Simulation summary

According to r2SCAN+rVV10, Zn2HfY (No. 123) has a N(E) within ~0.4 eV of E_F of 0.618 states/eV per atom.